formula	system	functional	remark	result
hydroxylated Al2O3(0001) of the α phase, with 15.3 bridging OH groups per nm²	reaction O-H* + Al(acac)3 → O-Al(acac)2* + Hacac (first ligand exchange), in-plane supercell area of 1.37 nm²	transition-state theory on HSE06-D3(BJ)//r2SCAN+rVV10	r2SCAN+rVV10 missed its lab check on barriers; a higher saddle may lie on the way; crowded by its periodic images; other bonds change too; the products lie above the transition state	lg(k/s⁻¹) for passage over the barrier from the adsorbed state at 100 °C -0.1; lg(k/s⁻¹) for passage over the barrier from the adsorbed state at 200 °C 2.6; lg(k/s⁻¹) for passage over the barrier from the adsorbed state at 300 °C 4.4; lg(k/s⁻¹) for passage over the barrier from the adsorbed state at 400 °C 5.7
α-SiO2 (cristobalite) (101) with 4.9 surface Si-CH3 moieties per nm²	etch step (*O)3Si(CH3) + HF(g) + NH3(g) → (*O)3SiF + CH4(g) + NH3(g) (HF replacing CH3, with NH3 as the proton's relay), simulation cell of 1.63 nm²	transition-state theory on r2SCAN+rVV10	this method missed its lab check on barriers	log10 of the rate constant in s⁻¹ for passage from the adsorbed state through the TS at 25 °C -13.0; log10 of the rate constant in s⁻¹ for passage from the adsorbed state through the TS at 250 °C -2.3; log10 of the rate constant in s⁻¹ for passage from the adsorbed state through the TS at 600 °C 3.4
Si(110), with one H on each top Si atom	etch step (*Si)(*SiH)SiCl2 + HCl(g) → (*Si)SiCl3 + *SiH2 (HCl breaking the Si-Si chain bond; once the site has reacted with 1 HCl), 1.25 nm² cell	transition-state theory on HSE06-D3(BJ)//r2SCAN+rVV10	r2SCAN+rVV10 missed its lab check on barriers	log10 of the rate constant in s⁻¹ for passage from the adsorbed state through the TS at 25 °C -17.6; log10 of the rate constant in s⁻¹ for passage from the adsorbed state through the TS at 250 °C -5.1
NH2/NH-terminated β-Si3N4(0001) (6.0 and 6.0 nm⁻², respectively)	etch step (*N)SiF3 + HF(g) + H2O(g) → *NH + H2O(g) + SiF4(g) (HF breaking the last Si-N back bond, with H2O as the proton's relay; once the site has reacted with 2 HF; the site also has a dative bond), surface area of 1.50 nm² per cell	transition-state theory on RPBE//r2SCAN+rVV10	r2SCAN+rVV10 missed its lab check on barriers; the reference surface relaxed to a lower form	lg(k/s⁻¹) at 25 °C, reactant already adsorbed -5.9; lg(k/s⁻¹) at 250 °C, reactant already adsorbed 2.1; lg(k/s⁻¹) at 600 °C, reactant already adsorbed 6.4
(2×1)-reconstructed Ge(100) with SH/H-capped dimers (one of each per dimer), every SH on the same side of the row	etch step (*Ge)2(*GeH)Ge(SH) + HF(g) + HF(g) → (*Ge)2GeF(SH) + *GeH2 + HF(g) (HF breaking the Ge-Ge dimer bond, with a second HF as the proton's relay), initial-state site: d(Ge–S) = 2.26 Å, d(Ge–Ge) = 2.45, 2.46, 2.50 Å, cell area 1.28 nm²	transition-state theory on RPBE//r2SCAN+rVV10	r2SCAN+rVV10 missed its lab check on barriers; the relay never takes the proton	lg(k/s⁻¹) at 25 °C, reactant already adsorbed -10.8